First-principles data

At the HSE06 level, a silicon vacancy near the interface between SiO2 and Si0.75Ge0.25(110) strained to the Si lattice (4.7 Å from interface 1 on the Si0.75Ge0.25 side, at a site with 1 Ge and 3 Si nearest neighbours) (remark: one site in one model; shallow levels aren't counted) shows an energetically favoured charge state with EF at the top of the Si0.75Ge0.25 valence band of 0.00 e and a q(EF = E_CBM), Si0.75Ge0.25 of -2 e. At the LAK on r2SCAN geometries level, an O atom (bonded to 4 In; 3.31 Å from the defect) at an O vacancy (charge +2; the missing O was bonded to 3 In; nearest metals In at 2.2 Å, In at 2.3 Å, In at 2.5 Å, In at 3.4 Å and In at 3.4 Å) in amorphous In-Ga oxide (In:Ga = 2:1) (remark: such values missed their lab check; a learned potential made the glass; the sign means little, as η is near 1) shows a ¹⁷O quadrupolar coupling constant C_Q of -2.74 MHz. At the ωB97M-V/SMD//B3LYP-D4 level, the aqueous cleavage of the Si-O bond of Si(OH)3-OC(O)CH3 (a cluster model of deposited SiO2) by HF with H3O⁺ (associative reaction path, 1 M etchant as a preformed complex, 3 added explicit waters) (remark: this method missed its lab check) shows an effective activation Gibbs energy at 25 °C (maximum rise above the lowest preceding minimum, reactants included) of 47.5 kJ mol⁻¹ and a log₁₀(k_TST/s⁻¹) per bond (25 °C, [preassociated etchant] = 1 M) of 4.5. At the HSE06 ΔSCF on r2SCAN+rVV10 geometries level, an O atom (bonded to C, and to Hf of the surface) of intact adsorbed acetone on fluorinated monoclinic HfO2(-111), with 18.3 F per nm² (coverage 0.76 per nm²) (remark: its lab check passed, but had no case like this; the surface is metastable, as it has a lower form; a bond of the surface opens) shows a BE(O 1s) relative to E_vac of the surface prior to adsorption (single-line experimental calibration) of 539.46 eV and an O 1s BE shift from the substrate signal of 1.51 eV. At the HSE06 level, Al on Ge's site in diamond-cubic Ge [Fd-3m] (at the measured lattice, charge -1, Td symmetry) shows a mean bond length d_Al–Ge from the defect Al to its 4 nearest Ge atoms (64-atom host supercell, 1×1×1 k-mesh) of 2.441 Å. According to r²SCAN, intergranular thorium diffusion along the Σ3(112)[1-10] symmetrical tilt boundary in fcc iridium (remark: this method missed its lab check) has an Arrhenius activation energy for diffusion along [1-10], including any point-defect formation term of 2.73 eV, an Arrhenius activation energy for diffusion along [11-1], including any point-defect formation term of 3.57 eV, an activation energy in the easiest direction minus the bulk value of -0.26 eV and a difference between grain-boundary and bulk activation energies plus segregation energy (lowest-barrier direction) of -2.46 eV. At the r2SCAN+rVV10 level, the band of the bend of NH bonded to two Si (mixed with the rock of CH3 bonded to N; 2 modes per cell) at the reacting site after the step N-H* + Hf(NMe2)4 → N-Hf(NMe2)3* + HNMe2 on β-Si3N4(10-10) with NH2 and NH coverages of 4.5 and 4.5 nm⁻² (1.3 nm² per periodic cell) (remark: such values missed their lab check in r2SCAN+rVV10; the product may have lower forms) shows an intensity-weighted band centre (harmonic) of 1157 1/cm. At the HSE06 level, As on Si's site next to P on C's site in 4H-SiC [P63mc] (on the hexagonal site of C and the quasi-cubic site of Si, net spin 0 μB at charge +2 and 1 μB at charge +1, in a metastable form at charge +2) (remark: the same atoms are lower as another defect; one charge is never the lowest (negative U); the pair isn't bound at some charges) shows an E(2+/1+) - E_VBM of 2.53 eV and an E_CBM - E(2+/1+) of 0.61 eV.